| Compound | Symmetry | Method | Result |
|---|---|---|---|
| Li3Mn2Br8 | C2/m | r²SCAN+U+rVV10 | volume 26 Å³ per atom |
| Sr2PtAg | Amm2 | r2SCAN | electrons per atom (filled shells, Pt 5d) 9.5; band centre from the Fermi level (filled shells, Pt 5d) -2.54 eV; electrons per atom (filled shells, Ag 4d) 9.9; band centre from the Fermi level (filled shells, Ag 4d) -5.23 eV |
| CoMn5Se12 | No. 12 | r²SCAN+rVV10 | nearest neighbours (Co–Se) 2.39 Å; nearest neighbours (Mn–Se) 2.47 Å |
| CuSc2(P2O7)2 | No. 14 | r2SCAN | volume 14 Å³ per atom |